Compound; Space group; Theory; Result
Rb4Cu3HgF12 (rubidium copper mercury fluoride); Im-3m; DFT-r2SCAN; volume 14.7 Å³/atom
SrCuMgF6 (strontium copper magnesium fluoride); P-31c; DFT-r2SCAN; magnetisation 0.094 T
K3IBrCl; P21/m; DFT-HSE06; calculated band gap 5.14 eV
C5H8LiNO4; P1; DFT-HSE06; calculated band gap 6.84 eV
Hf3Co6Si2 (hafnium cobalt silicide); Im-3m; DFT-r2SCAN; "electrons per atom (filled shells, Hf 5d) 3.2; band centre from the Fermi level (filled shells, Hf 5d) -2.60 eV; electrons per atom (filled shells, Co 3d) 7.9; band centre from the Fermi level (filled shells, Co 3d) -2.35 eV; electrons per atom (filled shells, Si 3p) 3.1; band centre from the Fermi level (filled shells, Si 3p) -4.29 eV"
BaYSe2F; P4/mmm; r²SCAN+rVV10; formation energy -2.88 eV/atom
Sr4Bi6Se13 (strontium bismuth selenide); P2_1/m; r²SCAN+rVV10; calculated least direct gap with spin-orbit coupling 0.32 eV
Cu3Ag; P21/m; DFT-r2SCAN; formation energy 0.09 eV/atom